Compound; Symmetry; Case; Functional; Remark; Result
2H-MoS2; -; complex of hydrogen in an interstitial position and a titanium-on-molybdenum substitution, 2H polytype, at the measured lattice, charge -1, Cs symmetry, local vibrational mode: the 2nd highest of 3, a bend or wag of H across its bond to S; DFT-r2SCAN; the structure may be metastable in r2SCAN; "fraction of the mode's kinetic energy localized on the defect's H atom 0.78; fraction of the mode's kinetic energy on one S atom 1.35 Å from the defect H atom 0.18; kinetic energy fraction of the mode localized on a Ti atom near the defect 0.03; vibration angle of the defect's H atom with respect to the c-axis 76 °"
hydroxylated monoclinic ZrO2(-111), with 4.5 bridging OH per nm²; -; Si atom (bonded to 2 H and 2 I, and to 2 O of the surface) of intact adsorbed SiH2I2, coverage 0.75 per nm²; r²SCAN+rVV10; "at best metastable, as a reacted form is lower; a bond of the surface opens"; vertical distance above the highest heavy atom of the adsorbate-free surface 0.8 Å
SiO2 film on (11-20)-oriented 4H-SiC; -; "Si vacancy (charge -3; spin moment 1 μB; 3.8 Å into the 4H-SiC from the interface; nearest its centre are C at 2.0 Å, C at 2.1 Å and C at 2.1 Å) in a stack"; PBEsol on HSE06 geometries; "atoms' shifts narrowly missed their lab check; one small model of the interface"; "mean defect-induced initial-state ΔEB(Si 2p) over 3 atoms 3.0 Å from the defect's centre (2nd highest of 4 groups there) -1.42 eV; defect-induced initial-state Si 2p binding-energy shift for one atom 3.0 Å from the defect center (highest value among 4 site types at that distance) -1.26 eV; initial-state ΔBE(Si 2p) due to the defect (single atom, 3rd highest ΔBE of 3 site types 3.1 Å from defect center) -1.81 eV; mean defect-induced initial-state ΔEB(Si 2p) over 2 atoms 3.1 Å from the defect's centre (2nd highest of 3 groups there) -1.52 eV; initial-state Si 2p binding-energy shift caused by the defect (mean over 2 atoms 3.1 Å from the defect's centre, the highest in value of 3 sorts there) -1.27 eV; defect-induced C 1s core-level binding-energy shift without final-state effects, for an individual atom 3.2 Å from the defect centre -1.28 eV"
wurtzite AlN; P63mc; Ga on Al's site next to Li on Al's site, charge 0, spin 1, about Cs symmetry, nucleus: Al with 4 N at 1.86 to 1.89 Å, 1.89 Å from the atom with the most spin, mean of 2 alike; DFT-HSE06; the isotropic part lacks core polarization; "a_iso(²⁷Al) -14.1 MHz; ²⁷Al dipolar hyperfine coupling b (A∥ = a_iso + 2b) 0.62 MHz"